r²SCAN run on K2SnSe3 [P21/c] finished: formation energy = -1.06 eV/atom
r2SCAN+rVV10 run on GaTeBr [No. 58] finished: net magnetic moment = 0.00 μB/atom
r²SCAN run on Ba2Nb15O32 (01-15) surface [No. 148] finished: surface energy = 1.26 J/m2
optB88-vdW run on TaIrTe4 [No. 31] finished: net magnetic moment = 0.00 μB/atom
r²SCAN run on Na2Se2O7 [P-1] finished: electronic permittivity by r2SCAN = 2.62
r²SCAN run on LaY35Mo6O72 [No. 1] finished: formation energy = -3.55 eV/atom
DD-RSH-CAM with spin-orbit coupling run on HfF4 [No. 15] finished: theoretical excess of the least direct gap over the band gap by DD-RSH-CAM = 0.08 eV
HSE06 run on La2W3O12 [No. 15], neutral vacant O site, in the oxygen-rich limit finished: formation energy = 4.45 eV
RPBE run on Zr2Zn3Al (0001) surface [No. 166] finished: adsorption energy of C by RPBE = 1.63 eV
G0W0 from r2SCAN run on cubic CaSiO3 perovskite [No. 221] finished: theoretical least direct gap by G0W0 with spin-orbit coupling = 8.27 eV, theoretical excess of the least direct gap over the band gap by G0W0 with spin-orbit coupling = 1.15 eV
HSE06+D3 run on wurtzite AlN [No. 186] finished: theoretical least direct gap = 5.83 eV, density = 3.36 g/cm³, energy above competing phases = -1569 meV/atom; vs measured: band gap 6.23 eV (300 K), density 3.26 g/cm³ (hexagonal, theoretical)
r²SCAN run on GdCuPb [P63/mmc] finished: volume = 23.0 Å³/atom
r²SCAN run on V2GaN MAX phase (10-10) surface finished: adsorption energy of whole H2 in r2SCAN = -0.32 eV
r2SCAN+rVV10 run on Sc6IrSb2 [No. 189] finished: formation energy = -0.88 eV/atom
r2SCAN+rVV10 run on Y2InSe [No. 166] finished: net magnetic moment = 0.00 μB/atom
LDA run on Ta2CTe2 [No. 164] finished: shear modulus = 60 GPa, Young's modulus = 140 GPa
a fit to the RPA's screening (on r2SCAN's bands) run on AgZnGaTe3 [Cm] finished: inverse range of the screening = 1.15 Å⁻¹
r²SCAN run on Mg2Ag6Ga3 (012) surface [No. 2] finished: surface energy = 0.84 J/m2
r²SCAN run on TiV6Mo3 [No. 11] finished: shear modulus = 53 GPa, Young's modulus = 145 GPa
the study of doping limits (r2SCAN, against HSE06's band edges) run on Ca3Si2As4 [No. 14] finished: p-type doping limit above the valence-band top = -0.49 eV, n-type doping limit below the conduction-band bottom = -0.313 eV
r²SCAN run on Fe4CoAl2 [R-3m], (11-20) surface finished: adsorption energy of H by r2SCAN = -0.767 eV, adsorption energy of CO by r2SCAN = -1.86 eV, adsorption energy of H less that of CO by r2SCAN = 1.10 eV
r2SCAN+rVV10 run on Rb3Br2Cl [No. 123] finished: formation energy = -2.08 eV/atom
r²SCAN run on Zr6Ti12O [No. 166] finished: bulk modulus = 111 GPa
RPBE run on Mo2Ir2PtB5 [Imm2], (010) surface (remark: on the Ir side of (010), next to Ir and Mo) finished: barrier to splitting adsorbed N2 in RPBE = 2.18 eV, barrier to splitting gaseous N2 in RPBE = 1.52 eV, energy of N2's fragments side by side in RPBE = 0.52 eV, transition-state energy for splitting N2 in RPBE = 1.522 eV